Calculated properties

Within r2SCAN, ZrTiSn2O6 (R3) is found to have a K0 of 31 GPa.

Ca1 Cl1 N1 Sr1 (R3m, rhombohedral) was studied in HSE06, where its wavenumber of the most intense infrared band (HSE06) equals 284 1/cm, its HSE06 integrated intensity of the strongest infrared band equals 1845 km/mol per formula unit, its ΣI_IR/V (all modes, HSE06) equals 30.72 km/mol per Å³, its fraction of the total IR intensity in the strongest line (HSE06) equals 72 % and its ω_max(Γ) in HSE06 without LO-TO splitting equals 418 1/cm.

The (102) surface plane of As1 Ce1 N1 Zn1 (P4/nmm, tetragonal) was studied in r2SCAN+rVV10, where its valence band maximum below the vacuum level equals 4.0 eV.

Within the RPA on the rivals' mixture (on r2SCAN's orbitals), Ir1 Pt3 Sb4 (P-3m1, trigonal) is found to have a RPA energy with respect to decomposition products of 35 meV atom⁻¹.

F11 N1 Ta2 Zn2 (I4/mmm, tetragonal) was studied in HSE06, where its calculated VBM–CBM gap equals 5.4 eV.

chalcopyrite CuGaTe2 (I-42d, tetragonal) was studied in r2SCAN, where its hydrogenic donor ionization energy ED equals 5.5 meV, its effective donor Bohr radius aD equals 96.4 Å and its static relative permittivity εr screening a point charge equals 13.6.

Within r2SCAN+D4, Ag1 Te4 Th1 Y1 (P21/m, monoclinic) is found to have a ρ of 6.40 g cm⁻³.

Within HSE06, F1 K3 O12 S3 Zr1 (R3, rhombohedral) is found to have a calculated minimum direct band gap of 4.51 eV, a calculated fundamental gap including spin–orbit effects of 4.48 eV, a ρ of 2.84 g cm⁻³ and a decomposition energy (negative if stable) of 95 meV atom⁻¹.

O1 Y1 (P4/nmm, tetragonal) was studied in r2SCAN+rVV10, where its formation enthalpy equals -3.2 eV/atom.

Ru4 Si3 (Pnma, orthorhombic) was studied in r2SCAN, from the Fermi surface, where its directionally averaged Drude plasma energy equals 2.70 eV.

Within r2SCAN+rVV10, IrIn20Sb19 (I-4) is found to have a K0 of 47 GPa.

Within r2SCAN, Cu1 F3 Tl1 (I4/mcm, tetragonal) is found to have an average volume per atom of 14 Å^3/atom.